| crystal | space group | system | theory | remark | result | expt. |
|---|---|---|---|---|---|---|
| BaPtBiO6 | P312, #149 | - | LAK | doubtful: it includes the strain energy of another functional's geometry | E_f -1.36 eV/atom | - |
| BiCN2F | Cmcm, #63 | - | HSE06 | - | computed minimum direct band gap 2.407 eV | - |
| Mg3Hg2S3Te2 | I-4m2, #119 | - | r2SCAN | - | E_f -0.90 eV/atom | - |
| W | Im-3m | -0.75% uniaxial strain along [111] | SCAN+rVV10 | - | computed bandgap energy 0.00 eV | unstrained W (Im-3m): band gap 0 eV (a metal, no gap) |
| FeCoPd6 | P4/mmm, #123 | 7.5 GPa | HSE06 | - | magnetization M 0.98 μB/atom | - |
| In6AlSb7 | R3m, #160 | uniaxial strain ε = +1.5% along [1-100] | PBEsol | - | energy relative to the unstrained structure 1.364 meV per atom; applied uniaxial stress (σ > 0 for tension) 0.878 GPa | - |
| Mg3Y3RhCuZn | P-62c, #190 | shear strain of +2.25% between the [1-100] and [11-20] directions | r2SCAN | - | mean nearest-neighbour (NN) spacing 2.822 Å; minimum first-shell coordination distance d_min of Y 2.965 Å; longest Y–neighbour distance in the first coordination sphere 3.405 Å | - |
| TaCr2C2 | R-3m, #166 | - | MACE-MPA-0 (machine-learned potential) | - | G_Hill 126.1 GPa; aggregate Young's modulus Y (VRH) 325.8 GPa; C11 490.6 GPa; C12 126.9 GPa; C13 159.7 GPa; C33 478.5 GPa | - |